Q: What does DFT (PBEsol) give for Cl8PdPtRb4 (I4/mmm, tetragonal) (remark: doubtful)?
A: The harmonic mean of the directional hole effective masses is 6.013 m_e.

Task: estimate the r2SCAN meta-GGA result for Br(I) in a sheet of zinc iodide (ZnI2) (on 1 of 24 sublattice sites).
Answer: IP 6.34 eV

Q: What does HSE06@PBE give for the (001) surface of rock-salt CsCl (Fm-3m) (3.4 Å film)?
A: The calculated direct band gap is 5.624 eV.
Experimentally, bulk CsCl (Pm-3m) has a band gap of 8.3 eV.

Task: estimate the r2SCAN meta-GGA result for a nanosheet of Fe2SSe (remark: doubtful).
Answer: work function φ 4.69 eV

Q: What does MACE-MPA-0 (machine-learned potential) give for Cd substituting for Ga in Sc2GaN3 (I4/mmm) (1 in 5) (remark: doubtful: this method may have relaxed the cell to another structure than the given one)?
A: The substitutional energy is 0.85 eV.

Q: What does PET-OMat-S (machine-learned potential) give for Hg2Te3Zn (010) (Imm2, orthorhombic) (20.6 Å thin film)?
A: The surface energy σ is 0.11 J/m2.

Task: estimate the PW91 result for Ag(Na) in CaF2Na2O (P4/mmm, tetragonal) (on 1 of 8 sublattice sites).
Answer: calculated largest gap near E_F 2.279 eV and calculated gap between the highest occupied and lowest unoccupied levels 2.279 eV

Task: estimate the DFT (PBE) result for Fe3Ni2 (C2/m, monoclinic) (remark: doubtful: it includes the strain energy of another functional's geometry).
Answer: formation energy per atom 0.01 eV/atom

Q: What does DFT-LDA give for Sn substituting for Ga in CdInGaSe4 (I-4) (1 in 5) (remark: doubtful: the moment doesn't fit the electron count, so bands are partly filled on this k-mesh)?
A: The M_tot per cell is 0.745 Bohr magnetons and the highest spin magnetic moment among all atomic sites is 0.128 Bohr magnetons.

Task: estimate the r2SCAN meta-GGA result for CaNb2O6Sr (P4mm, tetragonal).
Answer: average DOS within approximately ±0.4 eV of the Fermi level 0.251 states/eV per atom

Q: What does GLLB-SC give for a (110)-oriented surface of gallite (copper gallium sulfide) (7.6 Å thin film)?
A: The calculated direct band gap is 2.725 eV.
In experiments on bulk CuGaS2 (I-42d), the band gap is 2.43 eV.

Task: estimate the revTPSS result for Bi4Se5Te (C2/m, monoclinic) (remark: doubtful: it includes the strain energy of another functional's geometry).
Answer: formation energy per atom -0.36 eV/atom